Computed values

- H-terminated Si0.5Ge0.5(100)-(2×1) (one H per dimer atom) after addition of 0.8 HF per nm², recoil ejection of GeH2 from the surface, kick along the outward normal to the group GeH2 as a whole, which has 1 Ge-Si and 1 Ge-Ge bonds to the surface and whose Ge lies 1.38 Å below the highest atom, 1.22 nm² cell at 0 K: DFT (r2SCAN) (remark: Bader's method divides the host's own bonds unreliably) Bader charge of the kicked Ge (before the kick) 0.45 e, mean Bader charge of the Ge bonded to it (before the kick) -0.12 e, mean Bader charge of the Si bonded to it (before the kick) 0.14 e